RPBE ΔSCF on r2SCAN+rVV10 geometries run on Al(111) (clean surface), surface Al atom (bonded to 6 Al, and to N of the adsorbate; 0.7 Å above the adsorbate-free surface's top heavy atom) beside intact adsorbed SiMe2(NMe2)2, θ = 0.91 nm⁻² (remark: its lab check passed, but had no case like this) finished: Al 2p3/2 binding energy (referenced to the Fermi level, calibrated to one measured line) = 73.15 eV, binding energy offset of the aluminum 2p3/2 photoemission peak from the substrate's own peak = 0.51 eV
HSE06 ΔSCF on r2SCAN+rVV10 geometries run on OH-terminated amorphous Al2O3 (7.2 OH nm⁻²), surface Al atom (bonded to 5 O, and to N of the adsorbate; 1.9 Å below the adsorbate-free surface's top heavy atom) beside intact adsorbed (3-aminopropyl)triethoxysilane, θ = 0.45 nm⁻² (remark: its lab check passed, but had no case like this; one small patch, and a learned potential made the glass; the surface is metastable, as it has a lower form; its calibration, in a metal, may not carry over) finished: Al 2p3/2 BE (vs. E_vac of the adsorbate-free surface, one-point calibration to experiment) = 79.55 eV
PBEsol ΔSCF on r2SCAN+rVV10 geometries run on AlN(0001) with 0.75 F per top-layer Al atom, surface Al atom (bonded to F and 3 N; 1.7 Å below the adsorbate-free surface's top heavy atom; one of 5 alike) beside intact adsorbed SiH2Cl2, θ = 1.00 nm⁻² (remark: its lab check passed, but had no case like this; the slab has an unscreened polarization field; the slab's own field lowers the top's lines by roughly 0.55 eV against the substrate's; its calibration, in a metal, may not carry over; at best metastable, as a reacted form is lower; a bond of the surface opens) finished: Al 2p3/2 BE (vs. E_vac of the adsorbate-free surface, one-point calibration to experiment) = 79.50 eV